{"formula": "TaNbN2", "sg": "Amm2", "case": "Amm2 ordered phase, 58% dissimilar pairs", "xc": "DFT-LDA", "average DOS within approximately ±0.4 eV of the Fermi level [states/eV per atom]": 0.099}
{"formula": "Sc6InSnC2", "sg": "Fm-3m", "xc": "DFT (PBE)", "computed Eg [eV]": 0.00}